Calculated properties

- the Σ39 (752)[-111] symmetric tilt grain boundary in fcc Cu: r2SCAN d_min(Cu-Cu) 2.25 Å